First-principles data

crystal & space group & system & functional & remark & result \\
\hline
non-crystalline Ga$_2$O$_3$ & - & O atom (bonded to 4 Ga; to 3 Ga without the defect; 2.97 Å from the defect) at interstitial H (charge -1; as a hydroxyl; nearest metals Ga at 2.6 Å, Ga at 2.6 Å, Ga at 2.8 Å, Ga at 2.9 Å and Ga at 3.1 Å) & r2SCAN meta-GGA & such values missed their lab check; a learned potential made the glass; metals trap two of the electrons, and in HSE06 such forms are almost never as stable as charge +1; includes a lasting rearrangement of the glass & quadrupole coupling C_Q of ¹⁷O 2.82 MHz; field-gradient asymmetry η 0.50 \\
wurtzite AlN & P63mc & B on Al's site next to C on N's site, charge -1 & r2SCAN meta-GGA & such values missed their lab check, which had only other elements & initial-state Al 2p binding-energy shift from the perfect crystal (mean over 3 atoms 2.4 Å from the defect's centre) -1.01 eV; initial-state Al 2p binding-energy shift from the perfect crystal (one atom 2.8 Å from the defect's centre) -0.36 eV; initial-state Al 2p binding-energy shift from the perfect crystal (mean over 2 atoms 3.1 Å from the defect's centre) -0.36 eV; initial-state Al 2p binding-energy shift from the perfect crystal (mean over 2 atoms 3.2 Å from the defect's centre) -0.42 eV; initial-state Al 2p binding-energy shift from the perfect crystal (mean over 2 atoms 3.5 Å from the defect's centre) -0.41 eV \\
Sm-substituted Pbca Hf$_{0.5}$Zr$_{0.5}$O$_2$ (antipolar orthorhombic), Sm/(all cations) = 6.25%, compensating O vacancy site fraction = 1.56% & - & no applied stress, one SQS realization with cell contents Hf$_{15}$Zr$_{15}$Sm$_2$O$_{63}$ & r²SCAN+rVV10 & not checked against measurements & shortest edge of the pseudocubic cell 5.034 Å; middle edge of the pseudocubic cell 5.100 Å; longest edge of the pseudocubic cell 5.261 Å \\
Ti-alloyed polar Pca2₁ ZrO$_2$ with Ti on 6.25% of cation sites & - & epitaxially strained to the (001) plane of the polar phase at +1% biaxial strain, in its own lowest-energy orientation, single Zr$_{30}$Ti$_2$O$_{64}$ SQS & GGA-PBEsol & not checked against measurements & shortest edge of the pseudocubic cell 5.009 Å; middle edge of the pseudocubic cell 5.080 Å; longest edge of the pseudocubic cell 5.301 Å \\